compound & space group & system & functional & solution energy of V relative to its pure element [eV] & solution enthalpy ΔH$_{sol}$ of V at the solid solubility limit [eV] & V(cell with one V solute) − V(pristine cell) [Å^3] \\
\hline
monoclinic Hf$_{3}$TiN & C2/m & dilute V solute & r2SCAN meta-GGA & 0.41 & 0.41 & -2.7 \\